strained cells' stresses (r2SCAN) predicts that stannite CdCu₂SiTe₄ (temperature: 600, bands: hse06, carriers: holes, doping: 19) has a longitudinal modulus, as AMSET was given it of 89 GPa.
strained cells' stresses (r2SCAN) gives Ga2O3 (space group Ia-3) (temperature: 300, bands: hse06, carriers: electrons, doping: 19) a longitudinal modulus, as AMSET was given it of 340 GPa.
strained cells' stresses (r2SCAN+rVV10) gives GaGe₂SbTe₆ (space group P1, triclinic) a longitudinal modulus, as AMSET was given it of 44 GPa.
strained cells' stresses (r2SCAN) predicts that SnMgCs₂Cl₆ (space group Fm3̄m, cubic) (temperature: 600, bands: hse06, carriers: holes, doping: 19) has a longitudinal modulus, as AMSET was given it of 51 GPa.
strained cells' stresses (r2SCAN) predicts that Te₈S (space group C2, monoclinic) (temperature: 600, bands: hse06, carriers: holes, doping: 19) has a longitudinal modulus, as AMSET was given it of 26 GPa.
strained cells' stresses (r2SCAN) gives Zn₂MgP₂ (space group P3̄m1, trigonal) (temperature: 600, bands: hse06, carriers: electrons, doping: 19) a longitudinal modulus, as AMSET was given it of 138 GPa.
strained cells' stresses (r2SCAN+rVV10) gives Nb₂SiTe₄ (space group P2₁/c, monoclinic) (temperature: 600, bands: hse06, carriers: electrons, doping: 19) a longitudinal modulus, as AMSET was given it of 73 GPa.
strained cells' stresses (r2SCAN+rVV10) predicts that KAlSn5 (space group P1) (temperature: 900, bands: hse06, carriers: holes, doping: 19) has a longitudinal modulus, as AMSET was given it of 70 GPa.
strained cells' stresses (r2SCAN) gives PdZnO₂ (space group P4₂/mmc, tetragonal) (temperature: 900, bands: hse06, carriers: electrons, doping: 19) a longitudinal modulus, as AMSET was given it of 210 GPa.
strained cells' stresses (r2SCAN) gives ZnTl₂SiTe₄ (space group I4̄2m, tetragonal) (temperature: 900, bands: hse06, carriers: holes, doping: 19) a longitudinal modulus, as AMSET was given it of 43 GPa.
strained cells' stresses (r2SCAN+rVV10) predicts that cinnabar-type HgSe (space group P3221) (temperature: 600, bands: hse06, carriers: electrons, doping: 19) has a longitudinal modulus, as AMSET was given it of 44 GPa.
strained cells' stresses (r2SCAN+rVV10) predicts that Cd4BeTe5 (space group I-4) has a longitudinal modulus, as AMSET was given it of 69 GPa.